Computed values

Calculations on a Sc dopant on a Si site next to a vanadium dopant on a Si site in 4H-SiC (#186) (4H polytype, charge +1, spin 1/2, on the quasi-cubic site of Si and the quasi-cubic site of Si, about C1 symmetry, nucleus: Si with 4 C at 1.86 to 1.88 Å, 1.86 Å from the atom with the most spin) with DFT-HSE06 (remark: the isotropic part lacks core polarization) yield an isotropic ²⁹Si hyperfine coupling a of 29.6 MHz and an axial ²⁹Si hyperfine coupling b (A∥ = a + 2b) of -0.82 MHz.

Calculations on S(Si)–Sn(Si) in Si (charge +1, spin 1/2, about C3v symmetry, nucleus: Si with 4 Si at 2.35 to 2.36 Å, 3.86 Å from the atom with the most spin, mean of 3 alike) with r2SCAN on HSE06 geometries (remark: probably depends on the cell's size; the isotropic part lacks core polarization) yield an isotropic ²⁹Si hyperfine coupling a of -7.81 MHz and an axial ²⁹Si hyperfine coupling b (A∥ = a + 2b) of -0.63 MHz.